Calculated properties

| Formula | Space group | System | Method | Remark | Result |
|---|---|---|---|---|---|
| extra Ru atom in OSG (SiCOH) with a methyl group on every Si | - | charge -1, Fermi level at mid-gap, mean over cells' lowest sites | HSE06 on r²SCAN geometries | not checked against measurements; the glass is a bond-switching model | dissolution energy with respect to a free Ru atom 0.45 eV |
| cubic iridium | Fm3̄m | Fe(Ir) defect | r2SCAN | not checked against measurements | heat of solution of Fe from bulk iron -0.36 eV |
| Co atom inserted into amorphous Si₂N₂O | - | charge +1, Fermi level at mid-gap, mean over cells' lowest sites | PBEsol on r²SCAN geometries | not checked against measurements; a learned potential made the glass; the guest binds to a flaw of the glass in some cells | formation energy with μ_Co = E(bulk Co) 2.68 eV; dissolution energy with respect to a free Co atom -3.14 eV |
| carbon-doped oxide (SiCOH) with two CH3 for every three Si (amorphous Si₂₇C₁₈O₄₅H₅₄ model) | - | one H2O molecule, at one cell's lowest site, centred 1.96 Å from the nearest atom of the undisturbed glass, closest contact H to O 2.15 Å | r²SCAN on r²SCAN+rVV10 geometries | not checked against measurements; the glass is a bond-switching model | solution energy E_sol (gas-phase reference, negative = bound) -0.33 eV |
| cubic zirconium mononitride | Fm3̄m | Mnᵢ defect | optB86b-vdW on r²SCAN geometries | not checked against measurements | heat of solution of Mn from bulk manganese 6.59 eV |
| carbon-doped oxide (SiCOH) with one CH3 for every three Si (amorphous Si₃₀C₁₀O₅₅H₃₀ model) | - | one CH4 molecule, at one cell's lowest site, centred 2.38 Å from the nearest atom of the undisturbed glass, closest contact H to H 2.27 Å | rev-vdW-DF2 on r²SCAN+rVV10 geometries | not checked against measurements; the glass is a bond-switching model | solution energy E_sol (gas-phase reference, negative = bound) -0.25 eV |
| K atom inserted into amorphous Zr₂Al₂O₇ | - | charge +1, Fermi level at mid-gap, mean over cells' lowest sites | DD-PBE0 on r²SCAN geometries | not checked against measurements; a learned potential made the glass | dissolution energy with respect to a free K atom -1.66 eV |
| an extra Sb atom in organosilicate glass (SiCOH) with CH2 as a quarter of its bridges | - | charge +2, Fermi level at mid-gap, mean over cells' lowest sites | DD-PBE0 on r²SCAN geometries | not checked against measurements; the glass is a bond-switching model | dissolution energy with respect to a free Sb atom 3.08 eV |
| orthorhombic titanium disilicide | Fddd | Pd(Ti) defect | RPBE on r²SCAN geometries | not checked against measurements | solution energy of Pd relative to bulk Pd and bulk Ti 1.49 eV |
| cubic titanium monocarbide | Fm3̄m | Au(C) defect | r2SCAN | not checked against measurements | Au impurity formation energy, referenced to bulk Au and diamond 4.84 eV |
| tetragonal AlN₂Ti | I4₁/amd | Co(N) defect, an ordered alloy | r2SCAN | not checked against measurements | solution energy of Co relative to bulk Co and N₂ 7.75 eV |
| amorphous hydrogenated silicon carbide (a-SiC:H) containing 42 at.% hydrogen (Si₄₀C₄₄H₆₀ model) | - | one triplet O2 molecule, at one cell's lowest site, centred 2.07 Å from the nearest atom of the undisturbed glass, closest contact O to H 1.97 Å | rev-vdW-DF2 on r²SCAN+rVV10 geometries | not checked against measurements; the glass is a bond-switching model; the search can miss sites where the gas takes an electron or reacts | solution energy E_sol (gas-phase reference, negative = bound) 0.17 eV |
| hexagonal titanium diboride | P6/mmm | V_Ti–H complex, H next to 1 B, including the vacancy's formation, H taken from H2 gas, removed Ti referred to the pure element | r²SCAN+rVV10 on rescaled r²SCAN geometries | not checked against measurements | solution energy without ZPE correction 5.63 eV; ZPE-corrected solution energy (ZPE from r2SCAN) 5.70 eV |
| phosphosilicate glass with one P to eight Si (modelled as Si32P4O74) | - | one CH4 molecule, at one cell's lowest site, centred 3.07 Å from the nearest atom of the undisturbed glass, closest contact H to O 2.73 Å | r²SCAN on r²SCAN+rVV10 geometries | not checked against measurements; the glass is a bond-switching model | solution energy E_sol (gas-phase reference, negative = bound) -0.04 eV |
| RuAl | Pm-3m | interstitial Cl, most stable site, Cl next to 2 Al and 4 Ru, Cl taken from Cl2 gas | r²SCAN+rVV10 on rescaled r²SCAN geometries | not checked against measurements | solution energy without ZPE correction 4.50 eV; ZPE-corrected solution energy (ZPE from r2SCAN) 4.55 eV |
| hexagonal AlCTi₂ | P6₃/mmc | V_C–O complex, O next to 6 Ti, including the vacancy's formation, O taken from H2O with release of H2, removed C referred to the pure element | PBEsol on rescaled r²SCAN geometries | not checked against measurements | solution energy without ZPE correction -1.13 eV; ZPE-corrected solution energy (ZPE from r2SCAN) -1.35 eV |